DD-PBE0 on HSE06 geometries predicts that the H(i)-Pd(Si) associate in diamond cubic Si (space group Fd-3m, no. 227) (charge 0, spin 1/2, about C1 symmetry, nucleus: Si with 4 Si at 2.35 to 2.36 Å, 3.83 Å from the atom with the most spin) (remark: the isotropic part lacks core polarization) has a ²⁹Si a_iso of -18.2 MHz and a silicon-29 dipolar hyperfine coupling constant (A∥ − A_iso)/2 of -3.83 MHz.